DFT results

1. monoclinic Mg3Sn2ZnO6 (magnesium tin zinc oxide) [Pm], neutral V(Sn) defect (site 1 of 2), 24-atom cell: PBE0-1/3 calculated occupied-unoccupied gap 2.626 eV